Simulation summary

Crystal	Space group	System	Functional	Result
RuCuGaAl	F-43m	on the lattice of RuPdGaAl	DFT-LDA	density of states within about 0.2 eV of the Fermi level 0.444 states/eV per atom; mean Fermi velocity 6.427 10⁵ m/s
Ir2TiCa	P4/mmm, #123	-	HSE12	density of states within about 0.2 eV of the Fermi level 0.269 states/eV per atom
AlZn3Ca	I4mm, #107	pressure: 2 GPa	r2SCAN meta-GGA	density of states within about 0.2 eV of the Fermi level 0.381 states/eV per atom
Pb4C3Ge	I-42m, #121	-	DFT-LDA	density of states within about 0.2 eV of the Fermi level 0.099 states/eV per atom
LaZnGa2	R-3m	on the lattice of LaAuGa2	HSE06 hybrid DFT	density of states within about 0.2 eV of the Fermi level 0.312 states/eV per atom; mean Fermi velocity 6.621 10⁵ m/s
rutile iridium oxide	-	[100] axis strained uniaxially by -1%	GGA-PBEsol	density of states within about 0.2 eV of the Fermi level 0.474 states/eV per atom; energy relative to the unstrained cell 0.308 meV/atom; uniaxial stress, positive in tension -0.953 GPa
MoSSe	P21/m	on the lattice of SnSSe	r²SCAN+rVV10	density of states within about 0.2 eV of the Fermi level 0.151 states/eV per atom; spin polarisation near the Fermi level 99.37 %; largest spin moment on one atom 1.714 μB
In2RhZn	P4/mmm, #123	-	vdW-DF3-opt1	density of states within about 0.2 eV of the Fermi level 0.348 states/eV per atom; mean Fermi velocity 6.854 10⁵ m/s
CoAuP	P4/nmm, #129	-	r²SCAN+rVV10	density of states within about 0.2 eV of the Fermi level 0.755 states/eV per atom
Pb3Co2Mn	Cmmm, #65	-	r²SCAN+rVV10	density of states within about 0.2 eV of the Fermi level 0.424 states/eV per atom; spin polarisation near the Fermi level -1.45 %; largest spin moment on one atom 3.914 μB
Cd3SeC3	P-6m2, #187	-	DFT-LDA	density of states within about 0.2 eV of the Fermi level 0.288 states/eV per atom
CaAg2	Imma	+3% biaxial strain in the (010) plane	r2SCAN meta-GGA	density of states within about 0.2 eV of the Fermi level 0.350 states/eV per atom; energy relative to the unstrained cell 14.31 meV/atom; mean in-plane stress, positive in tension 3.175 GPa